formula & symmetry & case & method & computed Eg (direct) [eV] \\
\hline
layered LiCoO2 & R-3m & +4.5% uniaxial strain along [0001], other dimensions held & r²SCANh & 3.294 \\
Pb₃ZnSSe₃ & R3m & - & PBEsol0 & 2.630 \\